[GGA-PBEsol] Ti2CrGa2 (P4/mbm): density of states within about 0.2 eV of the Fermi energy = 0.837 states/eV per atom, spin polarization near the Fermi level = -41.35 %, largest local spin magnetic moment μ_spin = 1.631 Bohr magnetons
[TASK] Ca2Cd4Zn3Ga (P-4m2) (remark: doubtful): density of states within about 0.2 eV of the Fermi energy = 0.375 states/eV per atom
[WC] L21 FeCo2Ga, at 1.5 GPa: density of states within about 0.2 eV of the Fermi energy = 0.279 states/eV per atom, average electron speed at the Fermi level = 6.044 10⁵ m/s, spin polarization near the Fermi level = 56.53 %, largest local spin magnetic moment μ_spin = 2.739 Bohr magnetons
[SCAN] ReB3 (R-3m), -1.5% biaxial strain in the (0001) plane: density of states within about 0.2 eV of the Fermi energy = 0.269 states/eV per atom
[HSE06 hybrid DFT] Ag4Au5Zn (P2/m), +1% uniaxial strain along [100]: density of states within about 0.2 eV of the Fermi energy = 0.243 states/eV per atom, strain energy E_s = 0.880 meV atom⁻¹, tension-positive uniaxial stress = 0.434 GPa
[DFT-LDA] simple cubic phosphorus: density of states within about 0.2 eV of the Fermi energy = 0.311 states/eV per atom, average electron speed at the Fermi level = 15.78 10⁵ m/s
[SCAN+rVV10] HfTi2C4 (Immm): density of states within about 0.2 eV of the Fermi energy = 0.280 states/eV per atom
[HSE06 hybrid DFT] InGeP (P63mc), under biaxial strain of -1.5% in the (11-20) plane: density of states within about 0.2 eV of the Fermi energy = 0.332 states/eV per atom
[GGA-PBEsol] BaIn4GeSi2 (P4/mmm), on the lattice of BaMg4GeSi2: density of states within about 0.2 eV of the Fermi energy = 0.518 states/eV per atom, elastic stiffness constant C11 = 82.02 GPa, elastic stiffness constant C12 = 73.64 GPa, elastic stiffness constant C13 = 87.71 GPa, elastic stiffness constant C33 = 74.49 GPa, elastic stiffness constant C44 = -31.48 GPa
[HSE06 hybrid DFT] Ca6Y2O (Fm-3m), on the lattice of Ca6Sc2O: density of states within about 0.2 eV of the Fermi energy = 0.824 states/eV per atom
[vdW-DF-cx] YGe3 (Cmcm): density of states within about 0.2 eV of the Fermi energy = 0.315 states/eV per atom
[HSE06 hybrid DFT] MgZrPdHg (F-43m): density of states within about 0.2 eV of the Fermi energy = 0.397 states/eV per atom, average electron speed at the Fermi level = 6.635 10⁵ m/s